1. HCHO(a) → CH₂(a) + O(a) on the Si-terminated (110) face of Mo₃Si: r2SCAN+rVV10//rev-vdW-DF2 (remark: not checked against measurements) energy of reaction with all species adsorbed separately -0.85 eV
2. one Li atom adsorbed on 2% biaxially tensile-strained free-standing pristine monolayer h-BN, at the saddle point for penetration through the sheet: r2SCAN+rVV10 sheet distortion energy (E_dist) 4.02 eV
3. a-In–Ga–Zn–O with cation ratio In:Ga:Zn = 1:3:2, O atom (bonded to 2 In and 1 Ga; to 2 In, 1 Ga and 1 Zn without the defect; 3.18 Å from the defect) at interstitial H (charge -1; as a hydroxyl; nearest metals Ga at 2.5 Å, Zn at 2.5 Å, Ga at 2.6 Å, In at 3.0 Å and Zn at 3.4 Å): LAK on r2SCAN geometries (remark: such values missed their lab check; a learned potential made the glass; metals trap two of the electrons, and in HSE06 such forms are almost never as stable as charge +1) ¹⁷O C_Q 4.92 MHz
4. Al interstitial in a-Ta₃₆Si₁₄N₅₀, starting positions at the largest voids, after relaxation, mean over sites: PBEsol on r2SCAN geometries (remark: not checked against measurements; a learned potential made the glass; the glass settled further at some sites) solution energy relative to bulk Al -0.78 eV
5. clean (0001) surface of ruthenium, reaction Ru(tmm)(CO)3 → C7H5O3Ru* + H* (by C-H scission; Ru(tmm)(CO)3 = tricarbonyl(trimethylenemethane)ruthenium) at a full inhibitor layer of ethanol (bound by EtOH → C2H5O* + ½ H2; 5.7 per nm²), supercell area 1.57 nm², p_gas = 10 Pa: transition-state theory on optB88-vdW//r2SCAN+rVV10 (remark: not checked against measurements; an unconfirmed saddle; assumes that the H is carried off; the inhibitors move aside, over an unknown barrier; with estimated vibrations) common logarithm of the net per-site reaction rate in s⁻¹ at 150 °C, competition from other reactions ignored -10.4, common logarithm of the net per-site reaction rate in s⁻¹ at 250 °C, competition from other reactions ignored -8.6, common logarithm of the net per-site reaction rate in s⁻¹ at 350 °C, competition from other reactions ignored -7.4
6. amorphous InGaZnO4, Zn atom (bonded to 4 O; to 5 O without the defect; 3.50 Å from the defect) at an O vacancy (charge 0; the missing O was bonded to 1 In, 1 Ga and 2 Zn; nearest metals Ga at 1.5 Å, Zn at 1.7 Å, In at 2.3 Å, Zn at 2.6 Å and Zn at 3.3 Å): LAK on r2SCAN geometries (remark: such values missed their lab check; a learned potential made the glass) ⁶⁷Zn quadrupole coupling C_Q (eQV_zz/h) -29.5 MHz
7. the gas-phase dissociative electron attachment e⁻ + SiHMe2Cl → SiMe2Cl⁻ + H: B2GP-PLYP-D3(BJ)//ωB97X-D3(BJ) (remark: not checked against measurements) thermodynamic threshold (T = 0 K) 2.45 eV
8. AlN(0001), with NH2 on three in four of the top Al atoms and NH3 on the rest, surface N atom (bonded to 3 H and Al; donating an H bond to F, donating 3 H bonds to N; level with the adsorbate-free surface's top heavy atom) beside reacted XeF2 (split into Xe (with no bond to the surface), F (with no bond to the surface) and F (on Al)), coverage 1.00 per nm²: r2SCAN+rVV10 (remark: the slab has an unscreened polarization field; other products may be lower) minimum N–H bond length 1.02 Å, distance from N to its farthest bonded H neighbor 1.06 Å, d(N–Al) 1.91 Å, donated H-bond length (H···F) 1.54 Å, H-to-acceptor separation in the shortest hydrogen bond donated to nitrogen 1.79 Å
9. methylated a-SiO₂ representing SiOCH, with surface densities of 2.8 nm⁻² for Si-CH₃ and 1.4 nm⁻² for OH, reaction C-H* + RuO4 → C-(RuO4·H)* at a full inhibitor layer of HCOOH (bound by HCOOH + OH* → CHO2* + H2O; 1.4 per nm²), in-plane cell area 1.45 nm²: ωB97M-V//r2SCAN+rVV10 (remark: not checked against measurements; its electronic state is in doubt; one patch of a glass that a learned potential made; the slab may have a lower form) apparent barrier (transition state vs. separated reactants) 0.82 eV, barrier height measured from the adsorbed state 1.36 eV, change in transition-state energy due to the inhibitor (inhibited − uninhibited, most favorable site on each) 0.03 eV
10. wurtzite GaN (P6₃mc), Pd-for-Ga substitution (Pd_Ga), charge-state-specific ground-state geometry: DD-r2SCAN (remark: not checked against measurements) lowest eigenvalue of the elastic dipole tensor in charge state +1, with the Fermi level at the VBM (positive for lattice expansion) -0.3 eV, second-largest principal value of the elastic dipole tensor P_ij at q = +1 with the Fermi level at the valence band edge (positive sign for expansion) 9.6 eV, elastic dipole tensor, max. principal value (q = +1, E_F at VBM, > 0 for expansion) 9.6 eV
11. polar orthorhombic (Pca21) HfO2 with In on 6.25% of the cation sites and compensating vacancies on 1.56% of the O sites, (111) film at +2% biaxial strain, one quasi-random Hf30In2O63 cell: r2SCAN meta-GGA (remark: not checked against measurements) cell length a 5.304 Å, lattice constant b 5.081 Å, c lattice parameter 5.102 Å
12. gas-phase dissociative electron attachment e⁻ + SnMe(SiH3) → SnMe + SiH3⁻: ωB97M-V//ωB97X-D3(BJ) (remark: not checked against measurements) thermodynamic threshold (T = 0 K) 0.75 eV